{"formula": "Au(111)/Sr-terminated orthorhombic perovskite-structured SrZrO₃(101) interface", "xc": "r2SCAN+rVV10", "remark": "this method failed a lab check: a work of adhesion's change between two substrates", "work of separation [J/m²]": 0.86, "work of adhesion (at most twice the metal's surface energy) [J/m²]": 0.86, "contact angle [degrees]": 107}
{"formula": "R-3m YOF(0001) on P6322 BaAl2O4(0001)", "xc": "r2SCAN+rVV10 with HSE06 band edges", "valence offset (film less substrate) [eV]": -0.36, "conduction offset (film less substrate) [eV]": 0.66}
{"formula": "NiAl(110)/Ta-terminated 211 MAX-structured Ta₂AlC(0001) interface", "xc": "r2SCAN+rVV10", "work of separation [J/m²]": 4.48, "work of adhesion (at most twice the metal's surface energy) [J/m²]": 4.00, "contact angle [degrees]": 0, "spacing [Å]": 2.19}
{"formula": "Rh₂Sn on an AlGaN₂(0001) substrate", "xc": "r²SCAN", "interface energy [J/m²]": 1.78}